Calculations on CdTl [P4/nmm] with r2SCAN+rVV10 yield a magnetization M of 0.00 Bohr magnetons per atom. Calculations on La₂ZrO₅ [Pnma] with r2SCAN meta-GGA yield a magnetization M of 0.00 Bohr magnetons per atom. With r2SCAN+U, we obtain for Li₂TiV₂O₆ [C2/m] a magnetization M of 0.00 Bohr magnetons per atom. With HSE06 hybrid DFT, we obtain for BaMg₂Ga₂N₄ [P4/m] a magnetization M of 0.00 Bohr magnetons per atom.